DFT results

Compound; Symmetry; Case; Theory; Result
Cu2Al3; P-3m1; (10-10) surface, 10.8 Å film; GGA-PBE; workfunction 4.54 eV
monoclinic Cr2Nb2CN; P21/m, monoclinic; (010) face, slab thickness = 7.6 Å; PET-OMat-S (machine-learned potential); surface energy per unit area 2.69 J/m²